DFT results

a one-monolayer-thick NbOI2 nanosheet adopting the NbOI2 structure type (at +4% strain along the metal-oxygen chain axis with the other axis held, uniform polarization reversal at fixed lattice, s is the path length over all atoms) was studied in r²SCAN+rVV10 (remark: not checked against measurements), where its energy relative to the start at s = 0.08 Å equals 10.2 meV per 8-atom cell, its energy relative to the start at s = 0.17 Å equals 103.7 meV per 8-atom cell, its energy relative to the start at s = 0.26 Å equals 176.8 meV per 8-atom cell, its energy relative to the start at s = 0.4 Å equals 51.1 meV per 8-atom cell and its energy relative to the start at s = 0.51 Å equals 19.1 meV per 8-atom cell.